[HSE (33% exact exchange)] Mg-doped cubic GaN (10^16.7 cm⁻³) grown at 1050 °C with an anion share of 1: acceptor binding energy = 0.351 eV
[HSE06 defect energies with PBEsol corrections] Cu2O:Na ([Na] = 10^18.5 cm⁻³, growth temperature 1000 °C, anion share 1): acceptor binding energy = 0.145 eV
[VASP (PBEsol)] 4H-SiC, doped with 10^19.5 cm⁻³ Be and 10^19.5 cm⁻³ N, grown at 2175 °C with anion share 1: acceptor binding energy = 0.251 eV, log10 of the solubility limit in cm⁻³ = 19.18, thermodynamic supersaturation = 0.115 eV
[VASP (PBEsol with hybrid band edges)] GeO2 doped to 10^15.6 cm⁻³ with aluminum, grown at 1000 °C in 10^0 bar of hydrogen with the anion chemical potential a fraction 1 of the way from the anion-poor to the anion-rich limit, and subsequently annealed at 700 °C (remark: hydrogen from H2 or its compound with the anion, whichever gives it the lower chemical potential): acceptor binding energy = 0.313 eV
[HSE (33% exact exchange) with PBEsol spin-orbit shift] ZnTe:As ([As] = 10^19.95 cm⁻³, growth temperature 1000 °C, anion share 0.22): acceptor binding energy = 0.0481 eV
[HSE (33% exact exchange) with charged-cell correction] ZnO:Li ([Li] = 10^18 cm⁻³, growth temperature 1300 °C, anion share 1): acceptor binding energy = 0.499 eV
[VASP (PBEsol with hybrid band edges)] AlN:Mg ([Mg] = 10^16 cm⁻³, growth temperature 1400 °C, anion share 0.77): acceptor binding energy = 1.22 eV
[HSE06 with charged-cell correction] WS2, doped with 10^19.47 cm⁻³ Ta, grown at 750 °C with anion share 0.6: acceptor binding energy = 0.189 eV
[HSE (33% exact exchange) with PBEsol spin-orbit shift] GaSb doped to 10^20.1 cm⁻³ with zinc, grown at 700 °C in 10^−1 bar of hydrogen with the anion chemical potential a fraction 0.8 of the way from the anion-poor to the anion-rich limit, and subsequently annealed at 400 °C: acceptor binding energy = 0.0106 eV
[HSE (33% exact exchange)] SnSe:Na ([Na] = 10^18.25 cm⁻³, growth temperature 320 °C, anion share 1): acceptor binding energy = 0.00300 eV
[HSE (25% exact exchange in Si, 33% in Ge)] Si, doped with 10^16.2 cm⁻³ Ga, grown at 450 °C: acceptor binding energy = 0.0513 eV
[HSE (33% exact exchange) with PBEsol spin-orbit shift] ZnTe:As ([As] = 10^18.2 cm⁻³, growth temperature 690 °C, anion share 0.2): acceptor binding energy = 0.0481 eV
[HSE (33% exact exchange) with PBEsol spin-orbit shift] ZnTe co-doped with 10^17.5 cm⁻³ P and 10^17.5 cm⁻³ S and grown at 500 °C with an anion share of 0.5: acceptor binding energy = 0.0447 eV
[our DFT code (r²SCAN)] GaAs:Be ([Be] = 10^20.58 cm⁻³, growth temperature 900 °C, anion share 0.6): acceptor binding energy = 0.0202 eV, log10 of the solubility limit in cm⁻³ = 20.77
[HSE (25% exact exchange in Si, 33% in Ge)] silicon–germanium with 8% germanium content, grown at 900 °C and doped with gallium to 10^19.5 atoms/cm³: acceptor binding energy = 0.0480 eV
[HSE06 with PBEsol spin-orbit shift and charged-cell correction] 3C-SiC, doped with 10^18.05 cm⁻³ Ga, grown at 1400 °C with anion share 1: acceptor binding energy = 0.181 eV
[HSE (33% exact exchange) with PBEsol spin-orbit and vibrational edge shifts] lithium-doped CuI containing 13 mol% CuBr, with a dopant concentration of 10^15 cm⁻³, grown at 350 °C and anion share 0.66: acceptor binding energy = 0.161 eV
[HSE (33% exact exchange)] CuGaSe2 grown at 350 °C (anion share 1, Cu share 0.83) with Be at a doping level of 10^15 cm⁻³: acceptor binding energy = 0.0408 eV
[HSE (33% exact exchange) with PBEsol spin-orbit shift] beryllium-doped InAs containing 47 mol% GaAs, with a dopant concentration of 10^18.55 cm⁻³, grown at 750 °C and anion share 0.7: acceptor binding energy = 0.0178 eV
[HSE06 with charged-cell correction] niobium-doped WS2 containing 10 mol% MoS2, with a dopant concentration of 10^20.55 cm⁻³, after growth in 10^−2 bar of hydrogen at 800 °C and anion share 0.85 followed by annealing at 500 °C (remark: hydrogen from H2 or its compound with the anion, whichever gives it the lower chemical potential): acceptor binding energy = 0.176 eV
[VASP (PBEsol with hybrid band edges)] ZnTe with 34% MgTe, doped with 10^17.7 cm⁻³ Na, grown at 1000 °C with anion share 1 and 10^−1 bar of hydrogen, annealed at 500 °C: acceptor binding energy = 0.104 eV
[VASP (PBEsol)] magnesium-doped GaN containing 26 mol% AlN, with a dopant concentration of 10^15 cm⁻³, after growth in 10^0 bar of hydrogen at 800 °C and anion share 1 followed by annealing at 800 °C (remark: hydrogen from H2 or its compound with the anion, whichever gives it the lower chemical potential): acceptor binding energy = 0.227 eV
[VASP (PBEsol with hybrid band edges)] Ga2O3 doped to 10^18 cm⁻³ with magnesium, grown at 800 °C in 10^−2 bar of hydrogen with the anion chemical potential a fraction 1 of the way from the anion-poor to the anion-rich limit, and subsequently annealed at 700 °C (remark: hydrogen from H2 or its compound with the anion, whichever gives it the lower chemical potential): acceptor binding energy = 1.14 eV
[HSE (25% exact exchange in Si, 33% in Ge)] Si, doped with 10^19.45 cm⁻³ B, grown at 1200 °C: acceptor binding energy = 0.0283 eV
[HSE (33% exact exchange) with Kumagai-Oba correction] ZnTe:P,Cl with 1% ZnSe ([P] = 10^19.93 cm⁻³, [Cl] = 10^19.3 cm⁻³, growth temperature 1000 °C, anion share 0.32): acceptor binding energy = 0.0482 eV
[HSE (33% exact exchange) with PBEsol spin-orbit shift] CdTe, doped with 10^20.5 cm⁻³ Li, grown at 1000 °C with anion share 1: acceptor binding energy = 0.0498 eV
[VASP (PBEsol with hybrid band edges)] GaSe co-doped with 10^18 cm⁻³ N and 10^16 cm⁻³ O and grown at 575 °C with an anion share of 1: acceptor binding energy = 0.365 eV, log10 of the compensating charge concentration in cm⁻³ = 16.92, thermodynamic supersaturation = 1.28 eV
[HSE06 (33% exact exchange in cubic BN) with charge corrections] cubic BN crystal with 10^18.7 beryllium atoms per cubic centimeter, grown at 1700 °C and anion share 1 in a hydrogen ambient of 10^−3.5 bar and subsequently heat-treated at 575 °C (remark: hydrogen from H2 or its compound with the anion, whichever gives it the lower chemical potential): acceptor binding energy = 0.251 eV
[HSE (25% exact exchange, 33% in cubic BN)] BAs:Be ([Be] = 10^19.67 cm⁻³, growth temperature 875 °C, anion share 0.6): acceptor binding energy = 0.0488 eV
[HSE (33% exact exchange) with PBEsol spin-orbit shift] ZnTe with 10% CdTe, doped with 10^19.12 cm⁻³ P, grown at 1000 °C with anion share 0.33 and 10^0 bar of hydrogen, annealed at 400 °C: acceptor binding energy = 0.0452 eV
[VASP (PBEsol with hybrid band edges)] AlN co-doped with 10^18 cm⁻³ Mg and 10^20 cm⁻³ In and grown at 1400 °C with an anion share of 1: acceptor binding energy = 1.22 eV
[HSE06 with PBEsol spin-orbit shift] WSe2, doped with 10^20.6 cm⁻³ Nb, grown at 1100 °C with anion share 0.3 and 10^−3.5 bar of hydrogen, annealed at 425 °C: acceptor binding energy = 0.139 eV